## Ge1 S2 Sn1 (#31)
rev-vdW-DF2 results
hole mass (harmonic mean over directions): 0.317 m_e

## Ge1 Si11 (#115), +2.4% biaxial strain in the (001) plane
revPBE results
remark: doubtful: the gap is so narrow that the bands may be inverted
mean electron effective mass: 0.28 m_e

## Pt3 S5 Se1 (#156), -1.5% biaxial strain in the (0001) plane
rev-vdW-DF2 results
calculated band gap: 0.25 eV

## gallium aluminum arsenide (GaAl2As3) (#119), on the lattice of GaAl2P3
GLLB-SC results
calculated smallest direct gap: 2.415 eV